Formula	Theory	Remark	Standard deviation over sites beside voids of the effective correlation energy U [eV]
interstitial O$_2$ molecule in amorphous In-Ga-Zn oxide (In:Ga:Zn = 4:2:3)	HSE06	a learned potential made the glass; not checked against measurements, and a related check on crystals missed	0.18
interstitial O$_2$ molecule in amorphous In-Ga-Zn oxide (In:Ga:Zn = 3:2:1)	HSE06 (relaxed in HSE06)	a learned potential made the glass; not checked against measurements, and a related check on crystals missed	0.44